Computed values

r2SCAN meta-GGA predicts that Al2InP2Sb (space group No. 119) (at 4 GPa) (remark: without LO-TO splitting) has a top zone-centre optical mode of 424 1/cm.
HSE06 hybrid DFT predicts that La3RuZn2 (space group P4/mmm) (remark: without LO-TO splitting) has a top zone-centre optical mode of 138 1/cm.
AM05 gives HgMg4O5 (space group No. 87) (remark: without LO-TO splitting) a top zone-centre optical mode of 588 1/cm.
PET-OMat-S (machine-learned potential) predicts that Sn3SiGe4 (space group Cm) (-1.5% uniaxial strain along [001]) (remark: without LO-TO splitting) has a top zone-centre optical mode of 321 1/cm.
PET-OMat-S (machine-learned potential) predicts that Ba4PbTe5 (space group No. 139) (remark: without LO-TO splitting) has a top zone-centre optical mode of 124 1/cm.
HSE06 hybrid DFT predicts that InGaB2P4 (space group Amm2) (remark: without LO-TO splitting) has a top zone-centre optical mode of 685 1/cm.
SevenNet-0 (machine-learned potential) predicts that GeMoO2 (space group No. 166) (remark: doubtful: it relaxed to a cell whose proportions differ from the given one's by over 8%; without LO-TO splitting) has a top zone-centre optical mode of 578 1/cm.
PET-OMat-S+D3(BJ) (machine-learned potential) predicts that AsCo2S2Sb (space group No. 4) (+3% [001] uniaxial strain) (remark: without LO-TO splitting) has a top zone-centre optical mode of 380 1/cm.
HSE06 hybrid DFT gives CaBi2O6 (space group P-31m) (+1% biaxial strain in the (0001) plane) (remark: without LO-TO splitting) a top zone-centre optical mode of 593 1/cm.
DFT-LDA gives HTeTl (space group No. 2) ((100) plane strained biaxially by +1.6%) (remark: without LO-TO splitting) a top zone-centre optical mode of 4210 1/cm.
DFT (PBEsol) predicts that PbSi3Sn6 (space group No. 160) (remark: without LO-TO splitting) has a top zone-centre optical mode of 321 1/cm.
r2SCAN meta-GGA gives AgCaSe4SrY (space group No. 10) ((001) plane strained biaxially by -0.8%) (remark: without LO-TO splitting) a top zone-centre optical mode of 233 1/cm.
r2SCAN meta-GGA gives Bi5Ga3In2 (space group No. 119) ((100) in-plane biaxial strain of +2.4%, no out-of-plane cell relaxation) (remark: without LO-TO splitting) a top zone-centre optical mode of 175 1/cm.
MACE-MPA-0+D3(BJ) (machine-learned potential) predicts that Cl3GeH4N (space group No. 146) (at 1 GPa) (remark: without LO-TO splitting) has a top zone-centre optical mode of 3276 1/cm.
DFT-LDA predicts that HSeTl (space group No. 2) (remark: doubtful: it relaxed to a cell whose proportions differ from the given one's by over 8%; without LO-TO splitting) has a top zone-centre optical mode of 4218 1/cm.
HSE06 hybrid DFT predicts that GeSc2Se (space group No. 166) (applied [0001]–[1-100] shear of +1.12%) (remark: without LO-TO splitting) has a top zone-centre optical mode of 265 1/cm.
PET-OMAD-S (machine-learned potential) gives Au2HgScSi2 (space group No. 187) ((0001) plane strained biaxially by +4.5%) (remark: without LO-TO splitting) a top zone-centre optical mode of 282 1/cm.
DFT (PBEsol) gives HLiTe (space group No. 11) (remark: without LO-TO splitting) a top zone-centre optical mode of 1930 1/cm.
r2SCAN meta-GGA gives Al3InP4 (space group No. 156) (applied [0001]–[1-100] shear of +6.75%) (remark: without LO-TO splitting) a top zone-centre optical mode of 460 1/cm.
r2SCAN meta-GGA gives Al6CoIr2Ti3 (space group No. 65) (at 5 GPa) (remark: without LO-TO splitting) a top zone-centre optical mode of 398 1/cm.
PET-MAD-S 1.6 (machine-learned potential) gives AgTiZr2 (space group No. 123) (in the Zr2TiCu lattice) (remark: doubtful: it relaxed to a cell whose proportions differ from the given one's by over 8%; without LO-TO splitting) a top zone-centre optical mode of 233 1/cm.
DFT (PBEsol) gives GeSn3Zr8 (space group No. 89) (remark: without LO-TO splitting) a top zone-centre optical mode of 261 1/cm.
rVV10 gives BiSc3Te6 (space group No. 160) (remark: without LO-TO splitting) a top zone-centre optical mode of 231 1/cm.
r2SCAN meta-GGA gives Cl5Fr2NbSe (space group No. 107) (-3% [001] uniaxial strain) (remark: without LO-TO splitting) a top zone-centre optical mode of 342 1/cm.